compound	case	method	remark	tr(ε∞)/3
silicon-doped tetragonal HfO2 (P42/nmc) at 12.5% cation substitution, dopants stacked in consecutive adjacent cation planes normal to the polar structure's c axis	stress-free, Hf28Si4O64 cell	HSE	not checked against measurements; the tetragonal cell is distorted, and is tetragonal only on average	4.27
m-phase ZrO2 (P21/c) containing lutetium at 3.12% and tantalum at 3.12% of all cations	stress-free, one quasi-random Zr30LuTaO64 cell	DFT-LDA	not checked against measurements	5.31
polar orthorhombic (Pca21) ZrO2 with Zn on 9.38% of the cation sites and compensating vacancies on 4.69% of the O sites	stress-free, one quasi-random Zr29Zn3O61 cell	HSE	not checked against measurements	4.54
tetragonal (P42/nmc) HfO2 with Zr on 75% of the cation sites, with the dopants filling adjacent cation planes in turn, normal to the polar phase's a axis	stress-free, Zr24Hf8O64 cell	r²SCAN+rVV10	not checked against measurements	5.02
t-Hf0.5Zr0.5O2:Gd (P42/nmc) with 6.25% Gd on the cation sublattice and 1.56% charge-compensating V_O on the O sublattice	clamped to the polar phase's (001) plane at +3% biaxial strain, in its own lowest orientation, one quasi-random Hf15Zr15Gd2O63 cell	r²SCAN+rVV10	not checked against measurements; the tetragonal cell is distorted, and is tetragonal only on average	4.78
Ce-substituted Hf0.5Zr0.5O2 with the tetragonal P42/nmc structure and an Ce cation fraction of 18.8%	stress-free, one quasi-random Hf13Zr13Ce6O64 cell	DFT-LDA	not checked against measurements; the tetragonal cell is distorted, and is tetragonal only on average	5.89
t-HfO2:Gd (P42/nmc) with 6.25% Gd on the cation sublattice and 1.56% charge-compensating V_O on the O sublattice	clamped to the polar phase's (001) plane at 0% biaxial strain, in its own lowest orientation, one quasi-random Hf30Gd2O63 cell	r²SCAN	not checked against measurements; the tetragonal cell is distorted, and is tetragonal only on average	4.65
gadolinium and scandium co-doped monoclinic Hf0.5Zr0.5O2 (P21/c) on 3.12% and 3.12% of cation sites respectively, with 1.56% of O sites vacant for charge compensation	stress-free, one quasi-random Hf15Zr15GdScO63 cell	DFT-LDA	not checked against measurements	5.08
polar orthorhombic Hf0.5Zr0.5O2 (space group Pca2_1) with 6.25% of the cations replaced by Ca and 12.5% by Nb	stress-free, one quasi-random Hf13Zr13Nb4Ca2O64 cell	r²SCAN+rVV10	not checked against measurements	5.03
t-ZrO2 (space group P42/nmc) co-doped with 6.25% Al and 3.12% Ce on cation sites plus 1.56% compensating V_O per O site	stress-free, one quasi-random Zr29Al2CeO63 cell	DFT-LDA	not checked against measurements	5.53
polar orthorhombic (Pca21) Hf0.5Zr0.5O2 with Cr on 6.25% of the cation sites and compensating vacancies on 1.56% of the O sites	stress-free, one quasi-random Hf15Zr15Cr2O63 cell	r²SCAN+rVV10	not checked against measurements	4.93
ZrO2 in the tetragonal P42/nmc phase with 6.25% indium and 6.25% tantalum substitution on the cation sublattice	stress-free, one quasi-random Zr28In2Ta2O64 cell	r²SCAN	not checked against measurements	5.06
tetragonal (P42/nmc) Hf0.5Zr0.5O2 with Sr on 6.25% of the cation sites and compensating vacancies on 3.12% of the O sites	clamped to the polar phase's (111) plane at -2% biaxial strain, in its own lowest orientation, one quasi-random Hf15Zr15Sr2O62 cell	DFT-LDA	not checked against measurements; the tetragonal cell is distorted, and is tetragonal only on average	5.21
t-ZrO2:Fe (P42/nmc) with 12.5% Fe on the cation sublattice and 3.12% charge-compensating V_O on the O sublattice	stress-free, one quasi-random Zr28Fe4O62 cell	GGA-PBEsol	not checked against measurements; the tetragonal cell is distorted, and is tetragonal only on average	5.81
m-phase ZrO2 (P21/c) containing strontium at 3.12% and tantalum at 6.25% of all cations	stress-free, one quasi-random Zr29Ta2SrO64 cell	GGA-PBEsol	not checked against measurements	5.33
polar orthorhombic (Pca21) HfO2 with Ti on 3.12% of the cation sites	stress-free, one quasi-random Hf31TiO64 cell	r²SCAN+rVV10	not checked against measurements	4.80